DFT results

MgTa2O6 (space group C2/m) by PBEsol (remark: doubtful) => hole effective mass (harmonic mean over directions) 2.894 m₀
BaMgZrSe4 (space group P4/nbm, No. 125), (001) plane strained biaxially by +2.4% by HSE06 (remark: without LO-TO splitting) => highest Γ-point phonon frequency 338 1/cm